Simulation summary

At the HSE06 on r²SCAN geometries level, a Zn atom (neighbours O at 1.94, 1.98 and 2.08 Å; nearest metal In at 2.83 Å; 5.28 Å from the defect) with the most spin in its sphere at an O vacancy holding one H (charge 0; as H on metal; the missing O was bonded to 1 In and 3 Zn; nearest metals Zn at 1.7 Å, Zn at 1.9 Å, Zn at 2.6 Å, In at 2.7 Å and Ga at 3.2 Å) in InGaZnO4 with an amorphous structure (remark: a learned potential made the glass; this form is never the stable one in HSE06) shows an atomic s spin population ρs in the PAW sphere of 0.088 electrons, an on-site p spin magnetisation within the PAW radius of 0.065 electrons and a net spin of d character in the atom's projector augmented-wave sphere of 0.003 electrons.
According to rev-vdW-DF2, the cyclo[CH(SiCl2)CHCHCHCH](a) → cyclo[CH(SiCl)CHCHCHCH](a) + Cl(a) step on a NiSi2(111) slab with Si termination (remark: not checked against measurements) has a reaction energy with each species adsorbed separately of 0.15 eV.